Formula & Symmetry & Functional & Bulk modulus B [GPa] \\
\hline
Ag5RhCo6Al4 & Fmm2 & PET-OMat-S (machine-learned potential) & 128 \\